DFT results

Within MACE-MPA-0 (machine-learned potential), Fe2Ga3 in #164 is found to have a B_0 of 108 GPa.

BaAl2Se4 in #66 was studied in DFT (r2SCAN), where its B_0 equals 31 GPa.

Ta16AgAu in #12 was studied in PET-OMat-S (machine-learned potential), where its B_0 equals 185 GPa.

Within PET-OMAD-S (machine-learned potential), CuAgIn2Sn2Se8 in #44 is found to have a B_0 of 61 GPa.

LaAu6 in #15 was studied in DFT (PBEsol), where its B_0 equals 134 GPa.

Within EAM (force field), Co2Ni5Pd in #6 is found to have a B_0 of 173 GPa.

WPt5 in #155 was studied in PET-MAD-S 1.6 (machine-learned potential), where its B_0 equals 266 GPa.

Pb3Sn2S3TeSe in #8 was studied in PET-MAD-S 1.6 (machine-learned potential), where its B_0 equals 32 GPa.